Calculated properties

Calculations on orthorhombic MoTaS4 in #35 with r2SCAN+rVV10 yield a NN Mo–S separation of 2.42 angstrom and a NN Ta–S separation of 2.44 angstrom.
Calculations on orthorhombic SnAl2Ti3 in #65 with r2SCAN yield an average Bader volume per Ti atom of 13.1 Å³, an average Bader volume per Al atom of 17.9 Å³ and an average Bader volume per Sn atom of 27.1 Å³.
Calculations on the 121Sb Mössbauer spectrum of Ti2CuSb3 in P-4m2 with r2SCAN yield an average Mössbauer isomer shift (IS) referenced to InSb of 0.39 mm/s.
With r2SCAN, we obtain for Pb2MgWO6 in Fm-3m a pressure coefficient of the band gap dE_g/dP of -14.4 meV/GPa, a calculated dE_g/d ln V of 2.13 eV, a calculated derivative of the smallest direct gap with respect to ln V of -1.95 eV and a bulk modulus of 148 GPa.
With r2SCAN, we obtain for orthorhombic Ni2La3Si2 in #71 a bulk modulus B of 69 GPa.
With r2SCAN+rVV10, we obtain for monoclinic BiLa5S4 in #12 a mean ε2 over 800–2500 nm (interband only, no Drude term) of 12.
With r2SCAN, we obtain for tetragonal AgCuZr4 in #123 a volume per atom of 20.3 Å³ per atom.
With r2SCAN, we obtain for tetragonal Pt3OsTh2Si4 in #115 an unscreened Drude plasma energy of 3.48 eV, a smallest principal value of unscreened ħω_p of 2.34 eV, an energy of the lowest-lying plasmon of 17.85 eV, a solar energy absorption of an opaque layer of 51 %, a visible light transmittance of a 10 nm film of 21 % and a hyperbolic spectral bandwidth Δ(ħω) of 0.00 eV.
With r2SCAN, we obtain for monoclinic Pd5Fe2 in #15 a d(log moment)/d(log volume) of 0.14 and a bulk modulus of 174 GPa.
Calculations on tetragonal BiPdTi in #139 with r2SCAN yield a magnetic polarization J of 0.21 T and a spin polarization at EF of 27 %.
With r2SCAN, we obtain for orthorhombic Zn2Ag9La3 in #71 a volume per atom of 21.6 Å³ per atom.
With r2SCAN, we obtain for tetragonal SnAuMg2 in #123 a free-carrier plasma frequency of 9.03 eV, an RMS Fermi velocity of 14.2 ×10⁵ m/s, a ρ0 × λ of 8.89 ×10⁻¹⁶ Ω m², a lowest free-carrier plasma energy of 7.97 eV, a highest plasma frequency ωp in any direction of 9.51 eV and a resistivity–mean free path product along the best axis of 8.14 ×10⁻¹⁶ Ω m².
With r2SCAN+rVV10 shifted to the HSE06 gap, we obtain for monoclinic Cd2Fr2S3 in #12 a refractive index at 589 nm nearly normal to the ab plane of 2.23, a RI at 589 nm (along b) of 2.33 and a n(589 nm) at 8° from the a axis of 2.33.
With r2SCAN, we obtain for orthorhombic Ga6IrCo5 in #65 a ΔHf of -0.23 eV atom⁻¹.
With r2SCAN+rVV10, we obtain for orthorhombic C2H2CdIN3S in #60 an electric field gradient (EFG) Vzz at iodine nuclei of -21.6 ×10²¹ V/m², a η of the EFG at I of 0.59, an I quadrupolar coupling magnitude of 359 MHz and an I NQR frequency ν_NQR (highest line) of 102 MHz.
With r2SCAN, we obtain for orthorhombic AlZr5 in #65 an absorption cross section per unit volume of a small sphere in water from 400 to 700 nm of 14 μm²/μm³ and an absorption cross section per unit volume of a small sphere in water from 700 to 1350 nm of 3.8 μm²/μm³.